[PBE+D3(BJ)] LaTeF (P4/nmm), (100) surface, 6.4 Å film (remark: doubtful: it includes the strain energy of another functional's geometry): surface formation energy = 0.92 J/m²
[PET-OMat-S (machine-learned potential)] Pt2GaSb (Pmn21, orthorhombic), (1 0 0) slab, slab thickness = 3.8 Å: surface formation energy = 0.68 J/m²